First-principles data

| formula | system | functional | remark | ⁷¹Ga quadrupolar coupling constant C_Q [MHz] |
|---|---|---|---|---|
| amorphous InGaZnO₄ | Ga atom (bonded to 4 O; 3.07 Å from the defect) at interstitial H (charge -1; as H on metal; nearest metals Ga at 1.7 Å, Zn at 1.7 Å, Zn at 2.8 Å, Ga at 3.1 Å and Zn at 3.2 Å) | HSE06 on r2SCAN geometries | such values missed their lab check; a learned potential made the glass; usually not the lowest form at this charge | 18.8 |